DFT results

compound  symmetry  system  functional  remark  result
Ru1 Te1 Ti1(110) surface  F$\bar{4}$3m  4.3-Å-thick slab  GGA-PBEsol  -  CBM depth below vacuum 3.96 eV
ordered Ta$_{0.5}$Nb$_{0.5}$  Pm$\bar{3}$m  -  r²SCAN  -  mean density of states in a window of roughly ±0.4 eV centred on E$_F$ 1.314 states/eV per atom
ordered AlP$_{0.2}$As$_{0.8}$(11$\bar{2}$0) surface  R3m  4.0-Å-thick slab  GGA-PBE  -  CBM depth below vacuum 3.71 eV
Bi1 Na1 Se2  R3m  -  PET-OMat-S (machine-learned potential)  -  average volume per atom 36.3 Å^3/atom
Al2Ru  Fm-3m  (110) surface, 10.2 Å film  optB88-vdW  -  mean density of states in a window of roughly ±0.2 eV centred on E$_F$ 0.449 states/eV per atom
HfPtS4  C2/m  -  HSE06@PBE  -  theoretical E$_{gap}$ 1.29 eV
Te2 W1  -  $\mathrm{In_{W}}$ in a sheet, 8.33% In-doped  GGA-PBEsol  -  total magnetic moment per cell 0.991 Bohr magnetons; largest on-site spin moment 0.123 Bohr magnetons
rock-salt SnSb  Fm-3m  neutral Sb-on-Sn antisite, 32-atom cell, Sb-rich  DFT-LDA  doubtful: it includes the strain energy of another functional's geometry  defect formation energy 0.05 eV